Computed values

* PbSnSeTe (P4/mmm), sheared by +2.4% between the [110] and [001] axes: PBEsol ⟨d_NN⟩ 3.100 Å, shortest Sn–neighbor distance in the first coordination shell 3.100 Å, longest Sn bond length in the first coordination shell 3.116 Å
* Ba2YTi3O8 (P4/mmm), sheared by +3% between the [001] and [100] axes: PBE ⟨d_NN⟩ 2.131 Å, shortest Ti–neighbor distance in the first coordination shell 1.961 Å, longest Ti bond length in the first coordination shell 2.109 Å